Calculated properties

rhombohedral NiScO₂ [R3̄m] by r2SCAN+U → crystallographic density Dx 4.40 g cm⁻³
rhombohedral Lu₃Pt₅Al₆ [R3̄m] by DFT (r2SCAN) → volume per atom 19 Å^3/atom
orthorhombic RbTlH₂ [Cmcm] by hybrid DFT (HSE06) → calculated E_gap 0.3 eV
orthorhombic Ba₃Al₂Si₂ [Immm] by DFT (r2SCAN) → crystallographic density Dx 3.91 g cm⁻³, signed distance to the hull of all other phases (positive above) -20 meV per atom, atomization energy per atom 3.69 eV atom⁻¹, density of states at the Fermi energy 0.39 per eV per atom
orthorhombic Sr₂HgO₃ [Amm2] by DFT (r2SCAN) → ΔEf -2.2 eV atom⁻¹
ZrFeP [Pnma], no spin by DFT (r2SCAN) → ΔEf -1.0 eV atom⁻¹
orthorhombic Ce₂Si₇ [Cmmm] by DFT (r2SCAN) → ΔEf -0.3 eV atom⁻¹
rhombohedral Pb₂Bi₄Sb₂Te₁₁ [R3̄m] by HSE06 with spin-orbit coupling → calculated E_gap 0.1 eV